DFT results

formula  symmetry  case  theory  remark  Arrhenius activation energy at 300 °C of the net-transport (not tracer) diffusivity of Mo (in the basal plane) [eV]  log10 of the net-transport (not tracer) diffusivity of Mo in cm²/s at 100 °C (in the basal plane)  log10 of the net-transport (not tracer) diffusivity of Mo in cm²/s at 300 °C (in the basal plane)  log10 of the net-transport (not tracer) diffusivity of Mo in cm²/s at 400 °C (in the basal plane)
Al5 Mo1  R-3c, no. 167  0.2 at.% Al-rich  PBEsol + transition-state theory with r²SCAN vibrations  the same calculation in r2SCAN missed its lab check on diffusion in compounds; a lower path may exist  4.12  -58.5  -39.0  -33.7